Computed values

Q: What does GGA-PBE give for a (112̄0)-oriented surface of Ga₂AsSb [P3m1, #156] (10.6 Å thick)?
A: The calculated lowest direct band-gap energy E_dir is 0.722 eV.
Measurements on bulk GaAs0.5Sb0.5 (alloy, F-43m) find a band gap of 0.81 eV.

Q: What does revPBE+D3 give for body-centered cubic K?
A: The calculated bandgap is 0.00 eV.
In the lab, K (Im-3m) shows a band gap of 0 eV (bcc, a metal, no gap).

Task: estimate the HSE06 hybrid DFT result for a V_S× center (site 3 of 4) in MoSTe [P3m1, #156] (36 atoms per supercell).
Answer: calculated maximum bandgap in the neighbourhood of the Fermi energy 0.248 eV, calculated ε(lowest unoccupied) − ε(highest occupied) 0.248 eV, net spin magnetization integrated over the cell 2 μ_B and maximum local spin moment 0.486 μ_B

Q: What does BLYP+D3(BJ) give for the (010) surface of SrCaH4 [Pmc21] (20.8 Å film)?
A: The ionization potential is 3.67 eV.